Calculated properties

Crystal, Symmetry, Functional, Remark, E_form [eV atom⁻¹], lab value
Ba2TaO4, I4/mmm, SevenNet-0 (machine-learned potential), -, -2.8, -
CdTe (cadmium(II) telluride), Pbca, HSE, -, -0.6, CdTe (F-43m): formation enthalpy = -99.6 kJ/mol (298 K)
CSi4, Imm2, GGA-PBEsol, -, 0.1, -
CuBi3O6, P2/m, optB86b-vdW, doubtful: it includes the strain energy of another functional's geometry, -1.2, -
Sc3As2S, Immm, MS-PBEl, doubtful: it includes the strain energy of another functional's geometry, -1.6, -
CaPdO3, Cmcm, MACE-MPA-0 (machine-learned potential), -, -1.6, -
MnPt2Zn8, Immm, GGA-PBEsol, not the ground state, -0.2, -
Ta3NbMn2In2, I4/mmm, GGA-PBEsol, -, 0.0, -
Ti3FeCoZn, I4/mmm, r²SCAN, doubtful, -0.3, -
Ca2Ti2SnO8, C2/m, MACE-MPA-0 (machine-learned potential), -, -2.9, -
CaGa4O7, C2/c, SevenNet-0 (machine-learned potential), -, -2.1, -
Sr2Pd4As3, I-4m2, PET-OMAD-S (machine-learned potential), -, -0.8, -
MnFeNiGa, F-43m, HSE, doubtful: it includes the strain energy of another functional's geometry, 0.0, -
IrBiTe, P213, r²SCAN, -, -0.3, -
In2Sn2O7, C2/m, HSE, -, -1.6, -
monoclinic La2MnNiO6, -, BEEF-vdW, doubtful: it includes the strain energy of another functional's geometry, -2.5, -